Calculated properties

Within r²SCAN, the (10-1) surface of Na2AgZn2TaO6 (space group C2/m) is found to have a surface energy per unit area of 0.72 J/m^2.
A (10$\bar{1}$0) slab of lutetium orthoaluminate (space group #185) was studied in r²SCAN, where its surface energy per unit area equals 1.24 J/m^2.
Within r²SCAN, the (221) surface of TiFeIr2 (space group Fm-3m) is found to have a surface energy per unit area of 2.27 J/m^2.
A (10$\bar{1}$3) slab of NaMoN$_2$ (space group #194) was studied in r²SCAN, where its surface energy per unit area equals 0.97 J/m^2.
A (113) slab of ScGa$_3$Al$_2$ (space group #123) was studied in r²SCAN, where its surface energy per unit area equals 0.84 J/m^2.
A (110) slab of Ac$_3$GaO (space group #221) was studied in r²SCAN, where its surface energy per unit area equals 0.74 J/m^2.
A (118) slab of MgZnSe$_2$ (space group #115) was studied in r²SCAN, where its surface energy per unit area equals 0.47 J/m^2.
Within r²SCAN, the (20-1) surface of Ca2Eu(BO3)2 (space group C2/c) is found to have a surface energy per unit area of 0.66 J/m^2.
The (021) surface of Cs8(SH)4(SeH)3F (space group Pm) was studied in r2SCAN+rVV10, where its surface energy per unit area equals 0.28 J/m^2.
The (101) surface of KAg2VS4 (space group I-42m) was studied in r²SCAN, where its surface energy per unit area equals 0.26 J/m^2.
The (130) surface of Ti4ZnN2 (space group Cmcm) was studied in r²SCAN, where its surface energy per unit area equals 1.91 J/m^2.
The (0001) surface of Pd2GaSn3 (space group R3m) was studied in r²SCAN, where its surface energy per unit area equals 0.56 J/m^2.
A (0001) slab of Ca$_3$MgCdSb$_2$Te$_2$ (space group #160) was studied in r2SCAN+rVV10, where its surface energy per unit area equals 0.66 J/m^2.
The (010) surface of (CO2)(SO2F2) (space group Cmm2) was studied in r2SCAN+rVV10, where its surface energy per unit area equals 0.11 J/m^2.
Within r²SCAN, a (20$\bar{2}$1) slab of Pt$_6$AlSi$_2$ (space group #189) is found to have a surface energy per unit area of 1.46 J/m^2.
Within r2SCAN+rVV10, a (001) slab of Cs$_2$Th$_2$Se$_5$ (space group #36) is found to have a surface energy per unit area of 0.30 J/m^2.
A (11$\bar{2}$0) slab of Ge$_4$Te$_3$Se (space group #160) was studied in r2SCAN+rVV10, where its surface energy per unit area equals 0.44 J/m^2.
Within r²SCAN, a (100) slab of cubic perovskite strontium titanium trioxide is found to have a surface energy per unit area of 1.35 J/m^2.
A (112) slab of MnFe$_3$Ga (space group #11) was studied in r²SCAN, where its surface energy per unit area equals 1.96 J/m^2.
Within r²SCAN, a (101) slab of ZrMnAl (space group #63) is found to have a surface energy per unit area of 1.82 J/m^2.
A (001) slab of Ta$_6$W$_7$InSb$_2$ (space group #123) was studied in r²SCAN, where its surface energy per unit area equals 0.19 J/m^2.
Within r²SCAN, a (001) slab of manganese disilicide (space group #12) (no spin) is found to have a surface energy per unit area of 1.87 J/m^2.
Within r2SCAN+rVV10, a (01$\bar{1}$3) slab of Y$_2$PtTe$_2$ (space group #164) (remark: perhaps lowered by a distortion) is found to have a surface energy per unit area of 0.30 J/m^2.
A (311) slab of magnesium aluminium oxide spinel was studied in r²SCAN (remark: may be polar), where its surface energy per unit area equals 2.06 J/m^2. In the lab, MgAl2O4 (spinel, Fd-3m) shows a mean surface energy of 1.8 J/m² (surface enthalpy, derived indirectly, oxide melt solution calorimetry).
A (012) slab of Zr$_3$GeO$_8$ (space group #42) was studied in r²SCAN, where its surface energy per unit area equals 1.23 J/m^2.
Within r²SCAN, a (211) slab of Ca$_4$ScSn$_3$ (space group #140) is found to have a surface energy per unit area of 0.69 J/m^2.
Within r²SCAN, the (001) surface of Co3SiN4 (space group Pmn21) is found to have a surface energy per unit area of 1.52 J/m^2.
Within r²SCAN, a (100) slab of K$_2$Mo$_3$Te$_4$ (space group #221) is found to have a surface energy per unit area of 0.19 J/m^2.
A (001) slab of CaTi$_4$SiN$_3$ (space group #129) was studied in r²SCAN, where its surface energy per unit area equals 0.53 J/m^2.
Within r²SCAN, a (20$\bar{2}$1) slab of tantalum(IV) carbide (space group #194) is found to have a surface energy per unit area of 2.53 J/m^2. In the lab, TaC (phase not stated) shows a mean surface energy of 1.29 J/m² (1373 K).
Within r2SCAN+rVV10, a (0001) slab of ScGa$_2$As$_2$Te$_2$ (space group #164) is found to have a surface energy per unit area of 0.13 J/m^2.
Within r²SCAN, the (311) surface of TaMnCu6 (space group Fm-3m) is found to have a surface energy per unit area of 1.71 J/m^2.